First-principles data

Compound & Space group & System & Method & Remark & Maximum zone-center phonon frequency (no LO-TO splitting) [cm⁻¹] \\
\hline
Zn3VNb2Ti6 & Cmmm & under biaxial strain of -2.4% in the (001) plane & GGA-PBEsol & without LO-TO splitting & 268 \\
BiBa2Sb2 & Immm & - & r²SCAN & without LO-TO splitting & 122 \\
MgPbCdSnTe4 & P2/m & - & r²SCAN & without LO-TO splitting & 172 \\
Al5Rh4Ru & P4/mmm & - & MACE-MPA-0 (machine-learned potential) & without LO-TO splitting & 362 \\
La3YBi4 & Cmmm & +6.75% shear strain between [100] and [001] & GGA-PBEsol & without LO-TO splitting & 162 \\
CuMgAs & P63mc & - & GGA-PBEsol & without LO-TO splitting & 298 \\
AuMo2C & R-3m & - & GGA-PBEsol & without LO-TO splitting & 663 \\
Na3HF2 & P-3m1 & - & GGA-PBEsol & without LO-TO splitting & 871 \\
Hg3CdSnS5 & R3m & - & HSE & without LO-TO splitting & 280 \\
BiLiS2 & R-3m & under biaxial strain of +1.5% in the (0001) plane & GGA-PBEsol & without LO-TO splitting & 261 \\
IrPdCuGa & F-43m & at 10 GPa & PET-OMat-S (machine-learned potential) & without LO-TO splitting & 229 \\
InCuCl4 & I-4 & - & PET-OMAD-S (machine-learned potential) & without LO-TO splitting & 310 \\